First-principles data

With transition-state theory on rev-vdW-DF2//r2SCAN+rVV10, we obtain for the reaction Hf(NMe2)4 → C8H23HfN4* + H* (by C-H scission, on the surface's metal atoms; Hf(NMe2)4 = tetrakis(dimethylamido)hafnium) at a full inhibitor layer of butanethiol (bound by BuSH → C4H9S* + ½ H2; 5.3 per nm²), less one molecule per cell, on W(110), with half a layer of O in threefold hollows (2×1) (1.70 nm² cell, gas at 10 Pa) (remark: not checked against measurements; a product has no bond to the surface, and might desorb; assumes that the H is carried off; the reference layer relaxed to a lower form; with estimated vibrations) a log10 of the net rate per site in s⁻¹, ignoring competing reactions (150 °C) of -27.4, a log10 of the net rate per site in s⁻¹, ignoring competing reactions (250 °C) of -23.5 and a log10 of the net rate per site in s⁻¹, ignoring competing reactions (350 °C) of -20.9.

With transition-state theory on rev-vdW-DF2//r2SCAN+rVV10, we obtain for the reaction [C6H5N]H* + Rh(acac)3 → [C6H5N]Rh(acac)2* + Hacac (Rh(acac)3 = tris(acetylacetonato)rhodium) at a full inhibitor layer of aniline (bound by aniline → C6H6N* + ½ H2; 1.9 per nm²) on bare Ru(0001) (1.57 nm² cell, gas at 10 Pa) (remark: not checked against measurements; the top may be a constrained point on the way into the layer; with estimated vibrations) a log10 of the net rate per site in s⁻¹, ignoring competing reactions (150 °C) of -11.6, a log10 of the net rate per site in s⁻¹, ignoring competing reactions (250 °C) of -10.6 and a log10 of the net rate per site in s⁻¹, ignoring competing reactions (350 °C) of -9.8.

Calculations on the reaction [C6H6N]* + HfCl4 → Cl* + [C6H6N]HfCl3 at a full inhibitor layer of aniline (bound by aniline + OH* → C6H6N* + H2O; 4.9 per nm²), less one molecule per cell, on hydroxylated wurtzite ZnO(0001), with 5.6 bridging OH per nm² (1.44 nm² cell, gas at 10 Pa) with transition-state theory on HSE06-D3(BJ)//r2SCAN+rVV10 (remark: not checked against measurements; from a constrained structure, not a true saddle; in the adsorbed product the ligand only bridges to the surface; the constraint may raise the top; the polar slab has an unscreened field; with estimated vibrations) yield a log10 of the net rate per site in s⁻¹, ignoring competing reactions (150 °C) of -6.6, a log10 of the net rate per site in s⁻¹, ignoring competing reactions (250 °C) of -5.6 and a log10 of the net rate per site in s⁻¹, ignoring competing reactions (350 °C) of -4.8.

Calculations on the reaction Hf(NMe2)4 → HfC8H24N4(H)* (in which the surface's O-H bond parts, with what it took from the surface in brackets; Hf(NMe2)4 = tetrakis(dimethylamido)hafnium) on aminated m-HfO2(001) slab carrying bridge-bonded NH2 (3.8 nm⁻²) and bridge-bonded OH (3.8 nm⁻²) (A = 1.06 nm², P = 10 Pa) with transition-state theory on r2SCAN+rVV10 (remark: this method missed its lab check on sticking probabilities; crowded by its periodic images; the product can fall back, so it assumes a further step that takes 1 s; the slab has a lower form; with estimated vibrations) yield a log10 of the net rate per site in s⁻¹, ignoring competing reactions (150 °C) of 3.7, a log10 of the net rate per site in s⁻¹, ignoring competing reactions (250 °C) of -0.6, a log10 of the net rate per site in s⁻¹, ignoring competing reactions (350 °C) of -3.7 and a log10 of the net rate per site in s⁻¹, ignoring competing reactions (450 °C) of -5.9.

Calculations on the reaction O-H* + RuCp2 → O-Ru(C5H5)* + CpH (RuCp2 = bis(cyclopentadienyl)ruthenium) on α-cristobalite SiO2(101) slab terminated by single silanols at a coverage of 4.9 nm⁻² (A = 1.63 nm², P = 10 Pa) with transition-state theory on optB88-vdW//r2SCAN+rVV10 (remark: r2SCAN+rVV10 missed its lab check on sticking probabilities; the product can fall back, so it assumes a further step that takes 1 s) yield a log10 of the net rate per site in s⁻¹, ignoring competing reactions (150 °C) of -15.8, a log10 of the net rate per site in s⁻¹, ignoring competing reactions (250 °C) of -12.8, a log10 of the net rate per site in s⁻¹, ignoring competing reactions (350 °C) of -9.9 and a log10 of the net rate per site in s⁻¹, ignoring competing reactions (450 °C) of -7.9.

Calculations on the reaction [C6H6N]* + Si(NCO)4 → NCO* + [C6H6N]Si(NCO)3 at a full inhibitor layer of aniline (bound by aniline → C6H6N* + ½ H2; 5.4 per nm²) on clean Cu(111) (A = 1.48 nm², P = 10 Pa) with transition-state theory on optB88-vdW//r2SCAN+rVV10 (remark: not checked against measurements; a higher saddle may lie on the way; a surface atom is drawn up, over an unknown barrier; an unconfirmed saddle; the separated products may be too high; with estimated vibrations) yield a log10 of the net rate per site in s⁻¹, ignoring competing reactions (150 °C) of -17.4, a log10 of the net rate per site in s⁻¹, ignoring competing reactions (250 °C) of -14.5 and a log10 of the net rate per site in s⁻¹, ignoring competing reactions (350 °C) of -12.5.

Calculations on the reaction O-[C6H11]* + HfCl4 → O-HfCl3* + [C6H11]Cl at a full inhibitor layer of 3-hexyne (bound by hexyne + H* → C6H11*; 2.7 per nm²), less one molecule per cell, on amorphous WO3, OH coverage 4.1 nm⁻² (native WOx model) (A = 1.46 nm², P = 10 Pa) with transition-state theory on rev-vdW-DF2//r2SCAN+rVV10 (remark: not checked against measurements; from a constrained structure, not a true saddle; its electronic state is in doubt; one patch of a glass that a learned potential made; other bonds change too; with estimated vibrations) yield a log10 of the net rate per site in s⁻¹, ignoring competing reactions (150 °C) of -23.0, a log10 of the net rate per site in s⁻¹, ignoring competing reactions (250 °C) of -18.5 and a log10 of the net rate per site in s⁻¹, ignoring competing reactions (350 °C) of -15.3.

Calculations on the reaction Si2Cl6 → Si(SiCl3)Cl2* + Cl* at a full inhibitor layer of butanethiol (bound by BuSH → C4H9S* + ½ H2; 5.6 per nm²) on clean TiN(100) (A = 1.78 nm², P = 10 Pa) with transition-state theory on r2SCAN+rVV10 (remark: not checked against measurements; from a constrained structure, not a true saddle; the final products' energy is unknown; the reference layer relaxed to a lower form; with estimated vibrations) yield a log10 of the net rate per site in s⁻¹, ignoring competing reactions (250 °C) of -35.6, a log10 of the net rate per site in s⁻¹, ignoring competing reactions (400 °C) of -28.0 and a log10 of the net rate per site in s⁻¹, ignoring competing reactions (550 °C) of -23.1.

Calculations on the reaction Ru(chd)(CO)3 → RuC9H8O3* (in which its C bonds to the surface's N; Ru(chd)(CO)3 = tricarbonyl(1,3-cyclohexadiene)ruthenium) on bare cubic TaN(100), distorted (A = 1.54 nm², P = 10 Pa) with transition-state theory on r2SCAN+rVV10 (remark: this method missed its lab check on sticking probabilities; a structure isn't fully relaxed; the ideal slab's distortion is peculiar to this cell; the product can fall back, so it assumes a further step that takes 1 s; with estimated vibrations) yield a log10 of the net rate per site in s⁻¹, ignoring competing reactions (150 °C) of -2.7, a log10 of the net rate per site in s⁻¹, ignoring competing reactions (250 °C) of -1.8, a log10 of the net rate per site in s⁻¹, ignoring competing reactions (350 °C) of -1.2 and a log10 of the net rate per site in s⁻¹, ignoring competing reactions (450 °C) of -0.7.

With transition-state theory on r2SCAN+rVV10, we obtain for the reaction C4H9S* → C4H9* + S* at a full inhibitor layer of butanethiol (bound by BuSH → C4H9S* + ½ H2; 6.1 per nm²) on bare Co(0001) (1.47 nm² cell) (remark: this method missed its lab check on layers' densities and losses; other bonds change too; the product can fall back, so it assumes a further step that takes 1 s; the products may lie far above their lowest places; with estimated vibrations) a log10 of the net rate per site in s⁻¹, ignoring competing reactions (150 °C) of -9.8 and a log10 of the net rate per site in s⁻¹, ignoring competing reactions (250 °C) of -8.0.

With transition-state theory on HSE06-D3(BJ)//r2SCAN+rVV10, we obtain for the reaction O-H* + Ru(EtCp)2 → O-Ru(EtCp)* + EtCpH (Ru(EtCp)2 = bis(ethylcyclopentadienyl)ruthenium) at a full inhibitor layer of butanethiol (bound by BuSH + OH* → C4H9S* + H2O; 5.8 per nm²), less one molecule per cell, on hydroxylated hexagonal La2O3(0001), with 10.0 OH per nm² (1.20 nm² cell, gas at 10 Pa) (remark: not checked against measurements; from a constrained structure, not a true saddle; the final products' energy is unknown; the slab has a lower form; the surface has many forms, and lower ones may exist; with estimated vibrations) a log10 of the net rate per site in s⁻¹, ignoring competing reactions (150 °C) of -77.3, a log10 of the net rate per site in s⁻¹, ignoring competing reactions (250 °C) of -62.9 and a log10 of the net rate per site in s⁻¹, ignoring competing reactions (350 °C) of -53.0.

Calculations on the reaction Ta(NtBu)(NMe2)3 → Ta(NtBu)(NMe2)2* + NMe2* (Ta(NtBu)(NMe2)3 = (tert-butylimido)tris(dimethylamido)tantalum) at a full inhibitor layer of butanethiol (bound by BuSH → C4H9S* + ½ H2; 5.9 per nm²), less one molecule per cell, on clean Mo(110) (A = 1.54 nm², P = 10 Pa) with transition-state theory on r2SCAN+rVV10 (remark: not checked against measurements; from a constrained structure, not a true saddle; its electronic state is in doubt; the final products' energy is unknown; the inhibitors move aside, over an unknown barrier; with estimated vibrations) yield a log10 of the net rate per site in s⁻¹, ignoring competing reactions (150 °C) of -70.6, a log10 of the net rate per site in s⁻¹, ignoring competing reactions (250 °C) of -58.3 and a log10 of the net rate per site in s⁻¹, ignoring competing reactions (350 °C) of -49.9.

With transition-state theory on ωB97M-V//r2SCAN+rVV10, we obtain for the reaction CCTBA → Co2(CO)5(C6H10)* + CO (CCTBA = dicobalt hexacarbonyl tert-butylacetylene) on amorphous Si3N4 with 4.3 NH2 and 4.3 NH per nm² (1.16 nm² cell, gas at 10 Pa) (remark: r2SCAN+rVV10 missed its lab check on sticking probabilities; a lower, reacted state exists; its edge-sharing tetrahedra may be unusually reactive; its electronic state is in doubt; one patch of a glass that a learned potential made; the adsorbed and transition states count from slightly different forms of the surface; the reference surface relaxed to a lower form; the slab has a lower form) a log10 of the net rate per site in s⁻¹, ignoring competing reactions (150 °C) of -3.8, a log10 of the net rate per site in s⁻¹, ignoring competing reactions (250 °C) of -3.1, a log10 of the net rate per site in s⁻¹, ignoring competing reactions (350 °C) of -2.7 and a log10 of the net rate per site in s⁻¹, ignoring competing reactions (450 °C) of -2.3.

With transition-state theory on optB88-vdW//r2SCAN+rVV10, we obtain for the reaction C4H9S* + H2O → BuSH + OH* at a full inhibitor layer of butanethiol (bound by BuSH + OH* → C4H9S* + H2O; 5.7 per nm²) on wurtzite-type CoO(0001) surface with a bridging OH coverage of 5.7 nm⁻² (model of the native oxide of Co) (A = 1.40 nm², P = 10 Pa) (remark: r2SCAN+rVV10 missed its lab check on layers' densities and losses; includes a rearrangement of the surface; may be too slow, as its settled product isn't used; this method nearly closes the oxide's gap) a log10 of the net rate per site in s⁻¹, ignoring competing reactions (150 °C) of -10.3, a log10 of the net rate per site in s⁻¹, ignoring competing reactions (250 °C) of -7.0, a log10 of the net rate per site in s⁻¹, ignoring competing reactions (350 °C) of -4.9 and a log10 of the net rate per site in s⁻¹, ignoring competing reactions (450 °C) of -3.3.

With transition-state theory on rev-vdW-DF2//r2SCAN+rVV10, we obtain for the reaction Ru(PhEt)(Et-chd) → Ru(PhEt)* + Et-chd (Ru(PhEt)(Et-chd) = (1-ethyl-1,4-cyclohexadiene)(ethylbenzene)ruthenium) on Si(100)-(2×1), with one Cl on each dimer atom (1.18 nm² cell, gas at 10 Pa) (remark: this method missed its lab check on sticking probabilities; a lower path may exist; a spin crossing wasn't calculated; an electron probably moves on adsorption; crowded by its periodic images) a log10 of the net rate per site in s⁻¹, ignoring competing reactions (150 °C) of -18.0, a log10 of the net rate per site in s⁻¹, ignoring competing reactions (250 °C) of -14.7, a log10 of the net rate per site in s⁻¹, ignoring competing reactions (350 °C) of -12.3 and a log10 of the net rate per site in s⁻¹, ignoring competing reactions (450 °C) of -10.6.